Computed values

1. (11-20) Fe3Co2Ni surface [P3m1, no. 156], t_film = 7.3 Å: HSE06 (remark: not the ground state) theoretical energy gap 0.00 eV
2. BaCoTaO5 [C2/c]: HSE06 theoretical energy gap 2.40 eV